Simulation summary

With DFT-r2SCAN, we obtain for Cs5TlSc2(BO3)4 (P1) (temperature: 300) a lattice thermal conductivity in its best direction at 300 K by the Boltzmann equation in r2SCAN of 0.59 W/(m K), a mean lattice thermal conductivity with one isotope of each element at 300 K by the Boltzmann equation in r2SCAN of 0.52 W/(m K), a share of the heat-carrying phonons' scattering that is by four-phonon collisions at 300 K by the Boltzmann equation in r2SCAN of 20.5 %, a free path beyond which half of the heat is carried at 300 K by the Boltzmann equation in r2SCAN of 9.8 nm, a lattice thermal conductivity along a at 300 K by the Boltzmann equation in r2SCAN of 0.56 W/(m K) and a lattice thermal conductivity along b at 300 K by the Boltzmann equation in r2SCAN of 0.58 W/(m K).